Calculated properties

| crystal | space group | system | method | result |
|---|---|---|---|---|
| magnesium metasilicate (MgSiO₃) | C2/m | - | r2SCAN | hole eff. mass (directional harmonic avg.) 2.453 m_0 |
| InAl3As4 | R3m | +1.6% biaxial strain in the (0001) plane | PBE | conduction-band effective mass 0.06 m_0 |
| PtSeS | P3m1 | - | rev-vdW-DF2 | DOS within ~0.2 eV of E_F 0.169 states/eV per atom |
| ordered AlSb₀.₈As₀.₂ | I4̄ | - | r2SCAN | ε_s 11.4 |